DFT results

r2SCAN+rVV10 run on KHF (No. 12) finished: splitting of the top two valence bands = 0.00 eV
r2SCAN+rVV10 run on RbTaBr6 (No. 216) finished: splitting of the top two valence bands = 0.00 eV